NbMo2ReS8, two-dimensional crystal | HSE06 | calculated E_g (direct): 1.711 eV
CoPd (space group P-6m2) | PBEsol | net magnetic moment μ: 1.10 μ_B/atom; vs experiment: CoPd (phase not stated): saturation moment per atom 1.16 μB
orthorhombic perovskite BaPbO3, +2.4% (001) biaxial strain | TPSS | calculated band gap: 0.17 eV
rhombohedral Ga2Al3P2As3 (space group R3m) | LDA (remark: doubtful: it includes the strain energy of another functional's geometry) | formation energy: -0.47 eV per atom
monoclinic Ti2CrN3 (space group C2/c) | PBEsol | calculated band gap: 0.00 eV
trigonal Ba3CaTa2O9 (space group P-3m1) | LDA | calculated band gap: 3.22 eV
monoclinic Ga5AlP5As (space group Cm), at p = 1.5 GPa | PBE | directionally averaged hole effective mass (harmonic mean): 0.217 m₀
orthorhombic Na5LiS6 (space group Amm2), -2.25% (001) biaxial strain | HSE06@PBE | calculated band gap: 1.63 eV
hexagonal TiIrPb (space group P-62m), at p = 2 GPa | LDA | density of states N(E) averaged over approximately E_F ± 0.2 eV: 0.908 states/eV per atom
wurtzite ZnSe | HSE06 | calculated band gap: 2.56 eV; vs experiment: band gap 2.8 eV (wurtzite)
tetragonal LaSi2TaO8 (space group I-4m2) | SevenNet-l3i5 (machine-learned potential) | bulk modulus B_0: 172 GPa
AgLiS (space group Cmcm), -1% biaxial strain in the (010) plane | PET-OMAD-S (machine-learned potential) | strain-induced change in total energy: 0.470 meV/atom | mean in-plane stress (negative in compression): -0.428 GPa
rhombohedral BiInSb2Te6 (space group R3m) | LDA (remark: without LO-TO splitting) | top zone-centre optical mode: 164 cm⁻¹
BiFe2AlO6 (space group R3), -2.4% biaxial strain in the (0001) plane | PBE | net magnetic moment μ: 0.00 μ_B/atom
tetragonal Sr3Zr2O7 (space group I4/mmm), lattice fixed to that of Sr3Ti2O7 | LAK | directionally averaged hole effective mass (harmonic mean): 1.369 m₀
InGaSeTe (space group P4/mmm) | RPBE | density of states N(E) averaged over approximately E_F ± 0.2 eV: 0.363 states/eV per atom | ⟨v_F⟩: 8.577 10⁵ m/s